Computed values

HfNiCuIn (F-43m)
functional: DFT (r2SCAN)
density of states N(E) averaged over approximately E$_{F}$ ± 0.2 eV: 0.395 states/eV per atom
mean magnitude of the group velocity on the Fermi surface: 4.598 10⁵ m/s